Calculated properties

Ba9O27W7 (space group No. 166) was studied in DFT-r2SCAN, where its modulus of rigidity equals 69 GPa and its tensile modulus equals 175 GPa.
Within r2SCAN+U, Co10Ni8O36Sr5 (space group No. 2) is found to have a modulus of rigidity of 57 GPa and a tensile modulus of 145 GPa.
Within r2SCAN+rVV10, Cs2O21Ta2Y10 (space group No. 11) is found to have a modulus of rigidity of 61 GPa and a tensile modulus of 156 GPa.
FGe2LuO5 (space group No. 62) was studied in DFT-r2SCAN, where its modulus of rigidity equals 103 GPa and its tensile modulus equals 263 GPa.
CaGa2N2 (space group No. 166) was studied in DFT-r2SCAN, where its modulus of rigidity equals 100 GPa and its tensile modulus equals 240 GPa.
Be3LiNaO4 (space group No. 2) was studied in DFT-r2SCAN, where its modulus of rigidity equals 94 GPa and its tensile modulus equals 232 GPa.
Within r2SCAN+rVV10, MgHgIn4Se8 (space group F-43m) is found to have a modulus of rigidity of 19 GPa and a tensile modulus of 52 GPa.
Within DFT-r2SCAN, In7O12Y (space group No. 146) is found to have a modulus of rigidity of 66 GPa and a tensile modulus of 175 GPa.